PtSe (P4_2/mmc, No. 131) was studied in DFT-r2SCAN, where its formation energy per atom equals -0.38 eV/atom.

Within DFT-r2SCAN, ordered In0.8Al0.2N (I-4, No. 82) is found to have a formation energy per atom of -0.37 eV/atom.

Within DFT-r2SCAN, Zr5CaC3 (P2/c, No. 13) is found to have a formation energy per atom of -0.68 eV/atom.

ScSr2O3Cl (P4/nmm, No. 129) was studied in r²SCAN+rVV10, where its formation energy per atom equals -3.40 eV/atom.

Within DFT-r2SCAN, Mo2TaC2 (P6_3/mmc, No. 194) is found to have a formation energy per atom of -0.08 eV/atom.

Zr3Co3NiSn3 (P3m1) was studied in DFT-r2SCAN, where its formation energy per atom equals -0.51 eV/atom.

Within r²SCAN+rVV10, Fe3Sb2 (C2/m, No. 12) is found to have a formation energy per atom of 0.06 eV/atom.

ordered RbGe0.75Si0.25 (P-43n, No. 218) was studied in DFT-r2SCAN, where its formation energy per atom equals -0.24 eV/atom.

calcium scandium oxide (CaSc2O4) (Cmcm, No. 63) was studied in DFT-r2SCAN, where its formation energy per atom equals -3.68 eV/atom.

Within r²SCAN+rVV10, IrBiYSe5 (P2_1/m, No. 11) is found to have a formation energy per atom of -0.92 eV/atom.

Pt2K2Rb7C4I5 (C2/m, No. 12) was studied in r²SCAN+rVV10, where its formation energy per atom equals -0.89 eV/atom.

Within DFT-r2SCAN, ordered In0.5GaAl0.5O3 (P6_3/mcm, No. 193) is found to have a formation energy per atom of -2.15 eV/atom.

Cr2ScAs2 (P4/nmm, No. 129) was studied in r²SCAN+rVV10, where its formation energy per atom equals -0.76 eV/atom.

Y3Co6Al2 (Im-3m) was studied in DFT-r2SCAN, where its formation energy per atom equals -0.25 eV/atom.

Rh2GeS5 (P-1, No. 2) was studied in r²SCAN+rVV10, where its formation energy per atom equals -0.51 eV/atom.

TiAlYSrO6 (P2_1, No. 4) was studied in DFT-r2SCAN, where its formation energy per atom equals -3.51 eV/atom.

GeVO5P (P-1, No. 2) was studied in r²SCAN+U, where its formation energy per atom equals -2.25 eV/atom.

sodium nickelate (NaNiO2) (P3_121, No. 152) was studied in DFT-HSE06, where its formation energy per atom equals -1.20 eV/atom.

SnBiBa3O4 (P1, No. 1) was studied in DFT-r2SCAN, where its formation energy per atom equals -2.12 eV/atom.

Within DFT-r2SCAN, Sn2W3 (Cmcm, No. 63) (no spin) is found to have a formation energy per atom of 0.11 eV/atom.

Ba2Fe3CdAs4 (P4/nmm) was studied in DFT-PBEsol, where its formation energy per atom equals -0.57 eV/atom.

Within r²SCAN+rVV10, MoCs8As14S4 (C2, No. 5) is found to have a formation energy per atom of -0.64 eV/atom.

SnAlInO5 (Cc, No. 9) was studied in r²SCAN+rVV10, where its formation energy per atom equals -2.29 eV/atom.

Within r²SCAN+U+rVV10, CoInTeO5 (P21/c) is found to have a formation energy per atom of -1.42 eV/atom.